Computed values

(Mg, Hf)-codoped w-AlN with Mg on 4.17% and Hf on 4.17% of cation sites (stress-free, one quasi-random Al44Mg2Hf2N48 cell, uniform polarization reversal through the layered hexagonal structure) was studied in LDA (remark: the same calculation in r2SCAN+rVV10 missed its lab check; real films switch at far lower fields), where its E$_c$,int from the path's maximum slope, forward direction equals 23.0 MV/cm and its ideal coercive field from the steepest point of the switching energy profile, backward equals 22.7 MV/cm.
polar orthorhombic (Pca21) HfO2 with Gd on 3.12% of the cation sites and Ta on 3.12% of the cation sites (stress-free, one quasi-random Hf30GdTaO64 cell, uniform polarization reversal with the polar and spacer layers swapping roles) was studied in r2SCAN (remark: the same calculation in r2SCAN+rVV10 missed its lab check; another path to the same state is lower; real films switch at far lower fields), where its E$_c$,int from the path's maximum slope, forward direction equals 17.4 MV/cm and its ideal coercive field from the steepest point of the switching energy profile, backward equals 15.2 MV/cm.
Within LDA, polar orthorhombic HfO$_2$ (No. 29) with 3.12% of the anions replaced by N and 1.56% of the O sites vacant to balance charge (stress-free, Hf32O61N2 cell, uniform polarization reversal with oxygen crossing the cation planes, through Pbcm) (remark: the same calculation in r2SCAN+rVV10 missed its lab check; real films switch at far lower fields) is found to have an E$_c$,int from the path's maximum slope, forward direction of 21.6 MV/cm and an ideal coercive field from the steepest point of the switching energy profile, backward of 20.9 MV/cm.
Within PBEsol, Sm-doped polar orthorhombic HfO$_2$ (Pca2₁) with Sm on 12.5% of cation sites and charge-compensating vacancies on 3.12% of O sites (stress-free, one quasi-random Hf28Sm4O62 cell, uniform polarization reversal with the polar and spacer layers swapping roles) (remark: the same calculation in r2SCAN+rVV10 missed its lab check; real films switch at far lower fields) is found to have an E$_c$,int from the path's maximum slope, forward direction of 9.3 MV/cm and an ideal coercive field from the steepest point of the switching energy profile, backward of 1.3 MV/cm.
wurtzite-type Al$_{0.83}$Sc$_{0.17}$N with indium substituted on 16.7% of the cation sites (stress-free, one quasi-random Al32Sc8In8N48 cell, uniform polarization reversal through the layered hexagonal structure) was studied in LDA (remark: the same calculation in r2SCAN+rVV10 missed its lab check; real films switch at far lower fields), where its E$_c$,int from the path's maximum slope, forward direction equals 22.6 MV/cm and its ideal coercive field from the steepest point of the switching energy profile, backward equals 22.8 MV/cm.
polar orthorhombic (Pca21) HfO2 with Y on 12.5% of the cation sites and compensating vacancies on 3.12% of the O sites, with the dopants filling adjacent cation planes in turn, normal to the polar phase's a axis (stress-free, Hf28Y4O62 cell, uniform polarization reversal with the polar and spacer layers swapping roles) was studied in r²SCAN+rVV10 (remark: this method missed its lab check; real films switch at far lower fields), where its E$_c$,int from the path's maximum slope, forward direction equals 9.7 MV/cm and its ideal coercive field from the steepest point of the switching energy profile, backward equals 8.8 MV/cm.
(Zn, Nb)-codoped w-GaN with Zn on 16.7% and Nb on 8.33% of cation sites (stress-free, one quasi-random Ga36Zn8Nb4N48 cell, uniform polarization reversal through the layered hexagonal structure) was studied in PBEsol (remark: the same calculation in r2SCAN+rVV10 missed its lab check; real films switch at far lower fields), where its E$_c$,int from the path's maximum slope, forward direction equals 31.2 MV/cm and its ideal coercive field from the steepest point of the switching energy profile, backward equals 30.2 MV/cm.
Within PBEsol, (Ca, Ti)-codoped w-AlN with Ca on 4.17% and Ti on 4.17% of cation sites (stress-free, one quasi-random Al44Ca2Ti2N48 cell, uniform polarization reversal through the layered hexagonal structure) (remark: the same calculation in r2SCAN+rVV10 missed its lab check; real films switch at far lower fields) is found to have an E$_c$,int from the path's maximum slope, forward direction of 23.5 MV/cm and an ideal coercive field from the steepest point of the switching energy profile, backward of 23.4 MV/cm.
Zr-doped o-HfO$_2$ (Pca2₁) at 75% of the cation sites, with the dopants layered in successive adjacent cation planes perpendicular to b (stress-free, Zr24Hf8O64 cell, uniform polarization reversal with the polar and spacer layers swapping roles) was studied in r2SCAN (remark: the same calculation in r2SCAN+rVV10 missed its lab check; another path to the same state is lower; real films switch at far lower fields), where its E$_c$,int from the path's maximum slope, forward direction equals 14.0 MV/cm and its ideal coercive field from the steepest point of the switching energy profile, backward equals 14.1 MV/cm.
Within r²SCAN+rVV10, charge-compensated Al/Y co-doped polar orthorhombic HfO$_2$ (Pca2_1) with Al on 6.25% and Y on 6.25% of cation sites and vacancies on 3.12% of O sites (stress-free, one quasi-random Hf28Al2Y2O62 cell, uniform polarization reversal with the polar and spacer layers swapping roles) (remark: this method missed its lab check; the polar phase is strongly distorted; real films switch at far lower fields) is found to have an E$_c$,int from the path's maximum slope, forward direction of 7.1 MV/cm and an ideal coercive field from the steepest point of the switching energy profile, backward of 4.3 MV/cm.
Within PBEsol, HfO$_2$:(Gd,Nb) in the polar Pca2₁ phase, on 12.5% and 12.5% of cation sites respectively (stress-free, one quasi-random Hf24Gd4Nb4O64 cell, uniform polarization reversal through the tetragonal structure) (remark: the same calculation in r2SCAN+rVV10 missed its lab check; real films switch at far lower fields) is found to have an E$_c$,int from the path's maximum slope, forward direction of 9.4 MV/cm and an ideal coercive field from the steepest point of the switching energy profile, backward of 11.9 MV/cm.
Within r2SCAN, polar orthorhombic (Pca21) HfO2 with Ce on 12.5% of the cation sites, with the dopants filling adjacent cation planes in turn, normal to the polar phase's a axis (stress-free, Hf28Ce4O64 cell, uniform polarization reversal with oxygen crossing the cation planes, through Pbcm) (remark: the same calculation in r2SCAN+rVV10 missed its lab check; real films switch at far lower fields) is found to have an E$_c$,int from the path's maximum slope, forward direction of 16.5 MV/cm and an ideal coercive field from the steepest point of the switching energy profile, backward of 16.5 MV/cm.
(Mg, Ta)-codoped w-AlN with Mg on 16.7% and Ta on 8.33% of cation sites ((0001) film at -1% biaxial strain, one quasi-random Al36Mg8Ta4N48 cell, uniform polarization reversal through the layered hexagonal structure) was studied in r²SCAN+rVV10 (remark: this method missed its lab check; real films switch at far lower fields), where its E$_c$,int from the path's maximum slope, forward direction equals 35.1 MV/cm and its ideal coercive field from the steepest point of the switching energy profile, backward equals 33.6 MV/cm.
Within r2SCAN, Gd-doped polar orthorhombic ZrO$_2$ (Pca2₁) with Gd on 6.25% of cation sites and charge-compensating vacancies on 1.56% of O sites (stress-free, one quasi-random Zr30Gd2O63 cell, uniform polarization reversal with the polar and spacer layers swapping roles) (remark: the same calculation in r2SCAN+rVV10 missed its lab check; real films switch at far lower fields) is found to have an E$_c$,int from the path's maximum slope, forward direction of 5.2 MV/cm and an ideal coercive field from the steepest point of the switching energy profile, backward of 5.1 MV/cm.
polar orthorhombic (Pca21) Hf0.5Zr0.5O2 with S on 3.12% of the anion sites (stress-free, one quasi-random Hf16Zr16O62S2 cell, uniform polarization reversal with oxygen crossing the cation planes, through Pbcm) was studied in r²SCAN+rVV10 (remark: this method missed its lab check; real films switch at far lower fields), where its E$_c$,int from the path's maximum slope, forward direction equals 12.2 MV/cm and its ideal coercive field from the steepest point of the switching energy profile, backward equals 12.1 MV/cm.
Within r²SCAN+rVV10, Sc-doped polar orthorhombic HfO$_2$ (Pca2₁) with Sc on 12.5% of cation sites and charge-compensating vacancies on 3.12% of O sites (stress-free, one quasi-random Hf28Sc4O62 cell, uniform polarization reversal through the tetragonal structure) (remark: this method missed its lab check; real films switch at far lower fields) is found to have an E$_c$,int from the path's maximum slope, forward direction of 13.9 MV/cm and an ideal coercive field from the steepest point of the switching energy profile, backward of 9.3 MV/cm.
Within PBEsol, polar orthorhombic Hf$_{0.5}$Zr$_{0.5}$O$_2$ (space group 29) with a cation-site Ge fraction of 6.25% ((111) film at 0% biaxial strain, one quasi-random Hf15Zr15Ge2O64 cell, uniform polarization reversal with the polar and spacer layers swapping roles) (remark: the same calculation in r2SCAN+rVV10 missed its lab check; another path to the same state is lower; real films switch at far lower fields) is found to have an E$_c$,int from the path's maximum slope, forward direction of 9.7 MV/cm and an ideal coercive field from the steepest point of the switching energy profile, backward of 10.1 MV/cm.
charge-compensated Al/Ge co-doped polar orthorhombic Hf$_{0.5}$Zr$_{0.5}$O$_2$ (Pca2_1) with Al on 6.25% and Ge on 3.12% of cation sites and vacancies on 1.56% of O sites (stress-free, one quasi-random Zr15Hf14Al2GeO63 cell, uniform polarization reversal with oxygen crossing the cation planes, through Pbcm) was studied in PBEsol (remark: the same calculation in r2SCAN+rVV10 missed its lab check; real films switch at far lower fields), where its E$_c$,int from the path's maximum slope, forward direction equals 18.2 MV/cm and its ideal coercive field from the steepest point of the switching energy profile, backward equals 16.0 MV/cm.
polar orthorhombic HfO$_2$ (space group 29) with a cation-site Ti fraction of 6.25% ((111) film at 0% biaxial strain, one quasi-random Hf30Ti2O64 cell, uniform polarization reversal with the polar and spacer layers swapping roles) was studied in r²SCAN+rVV10 (remark: this method missed its lab check; real films switch at far lower fields), where its E$_c$,int from the path's maximum slope, forward direction equals 12.4 MV/cm and its ideal coercive field from the steepest point of the switching energy profile, backward equals 12.4 MV/cm.
Within r2SCAN, Pca21-phase ZrO$_2$ with germanium on 3.12% of its cation sites and charge-uncompensated vacancies on 3.12% of its O sites (stress-free, one quasi-random Zr31GeO62 cell, uniform polarization reversal with the polar and spacer layers swapping roles) (remark: the same calculation in r2SCAN+rVV10 missed its lab check; real films switch at far lower fields) is found to have an E$_c$,int from the path's maximum slope, forward direction of 8.5 MV/cm and an ideal coercive field from the steepest point of the switching energy profile, backward of 5.9 MV/cm.
Within LDA, polar orthorhombic (Pca21) HfO2 with Ba on 3.12% of the cation sites and compensating vacancies on 1.56% of the O sites ((001) film at +2% biaxial strain, one quasi-random Hf31BaO63 cell, uniform polarization reversal with the polar and spacer layers swapping roles) (remark: the same calculation in r2SCAN+rVV10 missed its lab check; real films switch at far lower fields) is found to have an E$_c$,int from the path's maximum slope, forward direction of 20.0 MV/cm and an ideal coercive field from the steepest point of the switching energy profile, backward of 19.8 MV/cm.
Y-doped polar orthorhombic Hf$_{0.5}$Zr$_{0.5}$O$_2$ (Pca2₁) with Y on 6.25% of cation sites and charge-compensating vacancies on 1.56% of O sites (stress-free, one quasi-random Hf15Zr15Y2O63 cell, uniform polarization reversal with oxygen crossing the cation planes, through Pbcm) was studied in r²SCAN+rVV10 (remark: this method missed its lab check; real films switch at far lower fields), where its E$_c$,int from the path's maximum slope, forward direction equals 17.2 MV/cm and its ideal coercive field from the steepest point of the switching energy profile, backward equals 15.9 MV/cm.
polar orthorhombic ZrO$_2$ (space group Pca2₁) ((001) film at -3% biaxial strain, uniform polarization reversal with oxygen crossing the cation planes, through Pbcm) was studied in r²SCAN+rVV10 (remark: this method missed its lab check; real films switch at far lower fields), where its E$_c$,int from the path's maximum slope, forward direction equals 13.1 MV/cm and its ideal coercive field from the steepest point of the switching energy profile, backward equals 13.1 MV/cm.
Within LDA, polar orthorhombic (Pca21) Hf0.5Zr0.5O2 with Ta on 6.25% of the cation sites and N on 3.12% of the anion sites (stress-free, one quasi-random Hf15Zr15Ta2O62N2 cell, uniform polarization reversal with oxygen crossing the cation planes, through Pbcm) (remark: the same calculation in r2SCAN+rVV10 missed its lab check; real films switch at far lower fields) is found to have an E$_c$,int from the path's maximum slope, forward direction of 17.3 MV/cm and an ideal coercive field from the steepest point of the switching energy profile, backward of 17.6 MV/cm.